According to HSE06 on r2SCAN geometries, a Zn atom (bonded to 5 O; to 4 O without the defect; 3.88 Å from the defect) at an O vacancy (charge 0; the missing O was bonded to 1 In, 1 Ga and 1 Zn; nearest metals Zn at 1.5 Å, In at 1.6 Å, Ga at 2.6 Å, Ga at 3.3 Å and In at 3.7 Å) in InGaZnO$_4$ (amorphous, quench rate = 3 K/ps) (remark: such values missed their lab check; a learned potential made the glass) has an electric quadrupole interaction constant C_Q(⁶⁷Zn) of 9.6 MHz.